- orthorhombic SrV2O10P2 (space group Fdd2): r²SCAN+U and HSE06 static dielectric constant ε0 10.7
- rhombohedral GeWF6 (space group R-3): r²SCAN+U and HSE06 (remark: has imaginary modes) static dielectric constant ε0 33.8
- rhombohedral NdRbS2 (space group R-3m): r²SCAN and r²SCAN+rVV10 static dielectric constant ε0 11.9
- tetragonal SbBO4 (space group I41/amd): r2SCAN meta-GGA static dielectric constant ε0 11.9